[r2SCAN+rVV10] sodium osmium chloride (Na₂OsCl₆) (space group #148): minimum Os–Cl interatomic distance = 2.34 Å, minimum Na–Cl interatomic distance = 2.76 Å
[DFT (r2SCAN)] intermetallic CuIn₃Sn (space group #12): V/N = 23 Å^3/atom
[r2SCAN+U] europium rhodium arsenide (EuRh₂As₂) (space group #139): mean Eu spin magnetic moment including the spin polarization it induces = 7.19 μ_B
[DFT (r2SCAN)] Sc5Ru2 (space group C2/c): V/N = 21 Å^3/atom
[DFT (r2SCAN)] intermetallic BaPtAg₂In₄ (space group #166): average Ba Bader charge = 1.25 e, average Pt Bader charge = -1.17 e, average Ag Bader charge = -0.46 e, average In Bader charge = 0.21 e
[DFT (r2SCAN)] lanthanum magnesium copper silicide (LaMgCu₂Si₂) (space group #164): La 5d projected DOS at the Fermi level (states/eV per La atom) = 0.62, La 4f projected DOS at the Fermi level (states/eV per La atom) = 0.098, Cu 3d projected DOS at the Fermi level (states/eV per Cu atom) = 0.12, Si 3p projected DOS at the Fermi level (states/eV per Si atom) = 0.50
[DFT (r2SCAN)] intermetallic BaPt₂Cd₄ (space group #136): interband part of Im ε(ω) at a photon energy of 3 eV = 12, interband part of Im ε(ω) at a photon energy of 5 eV = 4.0
[r2SCAN+rVV10] C₁₀H₁₀CuN₆O₆ (space group #2): ΔE_hull = 442 meV/atom, cohesive energy = 4.71 eV/atom, mass per unit volume = 1.80 g/cm³
[DFT (r2SCAN)] intermetallic Y₄Rh₃Zn (space group #47): spectral width of the hyperbolic regime = 0.00 eV, mean imaginary dielectric constant ε₂ due to interband transitions at wavelengths of 800 to 2500 nm = 35
[r2SCAN+U] CrTa₂O₅N (space group #7): total magnetic moment per atom = 0.0 Bohr magnetons per atom
[DFT (r2SCAN)] potassium yttrium gallium chloride (K₂YGaCl₆) (space group #146): r2SCAN band gap without spin-orbit coupling = 4.01 eV
[hybrid DFT (HSE06)] K₂B₁₂H₁₂ (space group #202): calculated band-gap energy = 6.8 eV